formula & space group & case & functional & remark & result \\
\hline
near-interface Ge dangling bond with three Ge back-bonds at GeO2/Ge(110) & - & 0.8 Å into the Ge from interface 2, total charge 0, reaction: Ge• + H2 → Ge-H + H & LC-ωPBE & one path at one site in one model; the released atom ends up bonded, not free; not checked against measurements & forward activation energy 1.17 eV; backward barrier 0.97 eV; energy difference between final and initial states, E_f − Ei 0.20 eV \\
amorphous indium gallium zinc oxide with an atomic ratio of In:Ga:Zn = 1:2:1 & - & O atom (bonded to 2 In and 2 Zn; 3.71 Å from the defect) at interstitial H (charge +1; as a hydroxyl; nearest metals Ga at 2.4 Å, Ga at 2.8 Å, Ga at 2.8 Å, Zn at 2.8 Å and Ga at 2.9 Å) & DFT (r2SCAN) & such values missed their lab check; a learned potential made the glass; includes a lasting rearrangement of the glass & oxygen-17 quadrupolar coupling C_Q 2.18 MHz; quadrupole asymmetry parameter η 0.60 \\
zincblende ZnS & F-43m, no. 216 & nitrogen interstitial defect (N_i) & DFT (r2SCAN) & - & shortest N–S separation, defect charge +1 1.57 Å; shortest N–S separation, defect charge 0 1.66 Å; shortest N–S separation, defect charge -1 1.70 Å \\
non-crystalline In-Ga oxide of metal composition In:Ga = 1:1 & - & Ga atom (bonded to 4 O and 1 H; to 4 O without the defect; 2.00 Å from the defect) at interstitial H (charge -1; as H on metal; nearest metals Ga at 1.7 Å, Ga at 2.0 Å, In at 3.1 Å, In at 3.1 Å and In at 3.3 Å) & HSE06 on r²SCAN geometries & such values missed their lab check; a learned potential made the glass; usually not the lowest form at this charge & ⁷¹Ga quadrupole coupling constant (C_Q) 21.7 MHz \\
gaseous Mo(iPrCp)2 & - & name: bis(isopropylcyclopentadienyl)molybdenum & B2GP-PLYP-D3(BJ)//ωB97X-D3(BJ) & this method's mean absolute error is over its lab check's limit & adiabatic electron affinity (AEA) 0.80 eV \\
the reaction CH3CH(CH3)NCHCH3* → CH3CH(CH3)NCCH3* + H* on Al-terminated NiAl(100) & - & - & rev-vdW-DF2 & this method missed its lab check & energy barrier for the surface reaction from the adsorbed initial state 0.48 eV; ETS − E(gas-phase reactant) -1.95 eV \\
HfO2 & Pca2_1, no. 29 & magnesium–scandium complex (Mg_Hf–Sc_Hf), charge 0, spin 1/2, about C1 symmetry, nucleus: O with 3 Hf at 2.05 to 2.26 Å, 2.48 Å from the atom with the most spin & r²SCAN on HSE06 geometries & a lower, rearranged state exists; the electron may be partly the host's own; the sign means little, as η is near 1 & electric quadrupole interaction constant eQV_zz/h of O-17 2.19 MHz \\
bare Re(0001) & - & ordered monolayer of the thiol C8H18S (R-SH → RS* + ½ H2, R = octyl), 4.36 molecules per nm², 2 per cell & optB88-vdW on rev-vdW-DF2 geometries & this kind of calculation missed its lab check; such changes were mostly too negative; noisy by about 0.05 eV & Φ_coated − Φ_uncoated -1.85 eV \\
sinoite (Si2N2O) & - & aluminum–aluminum complex (Al_Si–Al_Si), charge +1, spin 3/2, about C1 symmetry, nucleus: Si with 1 O at 1.61 Å and 3 N at 1.71 to 1.74 Å, 1.74 Å from the atom with the most spin, mean of 2 alike & DD-PBE0 on HSE06 geometries & - & site spin magnetisation (Voronoi-cell integration) -0.002 electrons \\
amorphous indium gallium zinc oxide with an atomic ratio of In:Ga:Zn = 4:1:1 & - & O atom (bonded to 3 In and 1 Ga; 2.57 Å from the defect) at interstitial H (charge -1; as H on metal; nearest metals In at 1.9 Å, In at 2.0 Å, In at 2.7 Å, In at 2.9 Å and In at 3.5 Å) & DFT (r2SCAN) & not checked against measurements; a learned potential made the glass; usually not the lowest form at this charge; without the cell's charged background, about 0.2 eV higher per unit of positive charge; with the core hole its sign may differ & initial-state O 1s core-level binding energy shift relative to the O average in the defect-free film 0.15 eV; initial-state O 1s core-level binding energy shift relative to the same atom in the defect-free structure -0.09 eV \\
one Se atom on free-standing graphene with a divacancy whose 4 rim atoms each carry one H & - & - & transition-state theory on r²SCAN+rVV10 & not checked against measurements; the atom probably desorbs more easily than it passes; rough, by a factor of ten or more; no tunnelling & log10 of the hopping rate in 1/s over the barrier through the sheet, from the landing position at 25 °C -24.7; decadic log of the Arrhenius prefactor (s⁻¹) for penetration from where it lands at 25 °C 12.0; log10 of the hopping rate in 1/s over the barrier through the sheet, from the landing position at 400 °C -4.2; decadic log of the Arrhenius prefactor (s⁻¹) for penetration from where it lands at 400 °C 12.0 \\
Fe & Im-3m, no. 229 & B trapped at a vacancy, ferromagnetic phase, vacancy content at equilibrium, exposed to 1 bar of B2H6 and 1 bar of H2, barring compound precipitation & r²SCAN on rescaled RPBE geometries & not checked against measurements; this functional tends to overestimate metals' moments & log10 of the equilibrium concentration of dissolved B in atoms per host atom at 100 °C -2.0 \\